a-InGaZnO4, O atom (bonded to 2 In, 1 Ga and 1 Zn; 2.68 Å from the defect) at interstitial H (charge -1; as H on metal; nearest metals Zn at 1.6 Å, Ga at 1.8 Å, Ga at 2.7 Å, In at 3.1 Å and Ga at 3.3 Å)
functional: LAK on r²SCAN geometries
remark: such values missed their lab check; a learned potential made the glass; usually not the lowest form at this charge
quadrupole coupling C_Q of ¹⁷O: -2.90 MHz